Simulation summary

## Ge₄SeTe₃ in Pm, [100] axis strained uniaxially by +0.8%
LDA results
remark: doubtful: the gap is so narrow that the bands may be inverted
hole eff. mass (directional harmonic avg.): 0.135 m_e

## PbS in R3m
WC results
hole eff. mass (directional harmonic avg.): 0.603 m_e
expt.: PbS (Fm-3m): hole mass = 0.1 m_e

## NaInO2 in I-42d
r2SCAN results
hole eff. mass (directional harmonic avg.): 1.000 m_e

## KNbO3 in Amm2, at 2.5 GPa
PBEsol results
remark: doubtful
hole eff. mass (directional harmonic avg.): 1.452 m_e

## NaLiSc2S4 in P3m1, -3% biaxial strain in the (0001) plane
PBEsol results
hole eff. mass (directional harmonic avg.): 0.463 m_e
strain-induced change in total energy: 16.52 meV/atom
average in-plane normal stress (+ tensile, − compressive): -4.848 GPa

## FeSn₂C₆P₆ in P3̄1m
rVV10 results
hole eff. mass (directional harmonic avg.): 0.878 m_e
shear modulus (VRH average): 9.08 GPa
VRH Young's modulus: 24.43 GPa
ν (Hill average): 0.345
longitudinal sound velocity v_l (polycrystalline): 3.721 km/s

## In2Si2O7 in P21/m, -0.75% uniaxial strain along [100]
PBEsol results
remark: doubtful
hole eff. mass (directional harmonic avg.): 3.772 m_e

## C₁₆H₁₁BrO in P2₁/c, pressurized to 3 GPa
rev-vdW-DF2 results
hole eff. mass (directional harmonic avg.): 2.835 m_e

## Se₂S in P1, -1.2% biaxial strain parallel to (001)
HSE06+D3 results
remark: doubtful
hole eff. mass (directional harmonic avg.): 1.300 m_e

## Be₄MgTe₅ in I4̄m2, using the Be₄CdTe₅ cell parameters
PBEsol results
hole eff. mass (directional harmonic avg.): 0.363 m_e
median optical excitation energy: 5.040 eV

## post-perovskite MgGeO₃, +0.5% biaxial strain parallel to (001)
LAK results
hole eff. mass (directional harmonic avg.): 1.603 m_e
strain-induced change in total energy: 0.467 meV/atom
average in-plane normal stress (+ tensile, − compressive): 2.148 GPa

## In₃Y₄BN₈ in P3m1, pressurized to 10 GPa
HSE06 results
remark: doubtful
hole eff. mass (directional harmonic avg.): 4.797 m_e

## BeMg₃S₂Te₂ in R3m
optB88-vdW results
hole eff. mass (directional harmonic avg.): 0.463 m_e

## Ta₂MoO₈ in Cmm2, +1.6% biaxial strain parallel to (100)
PBEsol results
hole eff. mass (directional harmonic avg.): 2.514 m_e
strain-induced change in total energy: 8.180 meV/atom
average in-plane normal stress (+ tensile, − compressive): 5.846 GPa

## Na₂ZnBr₄ in Cmmm, +2% biaxial strain parallel to (001), zero out-of-plane strain
HSE06 results
remark: doubtful
hole eff. mass (directional harmonic avg.): 1.206 m_e

## MgAgAlSe₃ in Cc
BEEF-vdW results
remark: doubtful
hole eff. mass (directional harmonic avg.): 0.736 m_e

## okayamalite (Ca₂B₂SiO₇), [100] axis strained uniaxially by +2%
r2SCAN results
remark: doubtful
hole eff. mass (directional harmonic avg.): 6.621 m_e

## H₂GaCl₅ in P1
rev-vdW-DF2 results
remark: doubtful
hole eff. mass (directional harmonic avg.): 2.185 m_e

## BeZn3S3Se in Cm
N12 results
hole eff. mass (directional harmonic avg.): 0.519 m_e

## C₄O₆ in P2₁/c
MGGAC results
remark: doubtful
hole eff. mass (directional harmonic avg.): 5.116 m_e

## PbTi₂SiO₆ in Fm3̄m, pressurized to 8 GPa
optB86b-vdW results
hole eff. mass (directional harmonic avg.): 0.388 m_e

## CdMgSeTe in Pmn2₁, using the HgMgSeTe cell parameters
SCAN results
hole eff. mass (directional harmonic avg.): 0.485 m_e

## delafossite ScCuO2 in R-3m, +3% biaxial strain in the (0001) plane
AM05 results
remark: doubtful
hole eff. mass (directional harmonic avg.): 0.993 m_e

## Te₂SeSO₈ in Cm, [100] axis strained uniaxially by -0.8%
r2SCAN results
hole eff. mass (directional harmonic avg.): 3.436 m_e
strain-induced change in total energy: 0.420 meV/atom
uniaxial stress σ (positive in tension): -0.716 GPa

## PbMg₂Se₂Te in Immm, [001] axis strained uniaxially by +0.75%
mTASK results
hole eff. mass (directional harmonic avg.): 0.153 m_e

## LiS in P6₃/mmc, +3% biaxial strain parallel to (0001)
r2SCAN results
hole eff. mass (directional harmonic avg.): 0.911 m_e
strain-induced change in total energy: 9.215 meV/atom
average in-plane normal stress (+ tensile, − compressive): 2.956 GPa

## Pb₂Hf₂ZrO₈ in C2/m, pressurized to 10 GPa
PBEsol results
hole eff. mass (directional harmonic avg.): 0.743 m_e
median optical excitation energy: 7.080 eV

## AlGaN₂ in P3m1, pressurized to 3 GPa
PBEsol results
hole eff. mass (directional harmonic avg.): 0.696 m_e

## Cs₂N₃Cl in P4/mbm
PBEsol results
remark: doubtful
hole eff. mass (directional harmonic avg.): 2.640 m_e

## C₁₀H₁₈Br₂N₄S₂Sn in P1̄, [010] axis strained uniaxially by -1.2%
optB88-vdW results
remark: doubtful: the cell's symmetry or starting geometry may have kept it from a lower structure
hole eff. mass (directional harmonic avg.): 4.395 m_e

## icosahedral boron arsenide (B₆As), strained +2.25% in shear between [0001] and [112̄0]
PBEsol results
remark: doubtful: the result may have an error that comes from the set-up or the analysis
hole eff. mass (directional harmonic avg.): 0.697 m_e

## Sc₂GeO₅ in C2/c, [010] axis strained uniaxially by -2%
r2SCAN results
remark: doubtful
hole eff. mass (directional harmonic avg.): 2.955 m_e